Calculated properties

compound; system; theory; In-Sb Wiberg bond order (bond to the leaving group); intrinsic atomic orbital charge on the central In [e]; intrinsic atomic orbital charge on the leaving Sb [e]
INT2 of the aqueous Br2 oxidation of the In-Sb bond in the In(OH)2(H2O)-SbH2 cluster model of InSb; "3 further explicit waters, etchant at 1 mol/L, multistep oxidation; at this point: with the bond whole and no new group other than water on the metal after the oxidant has split"; ωB97M-V/SMD//B3LYP-D4; 0.36; 1.49; 0.78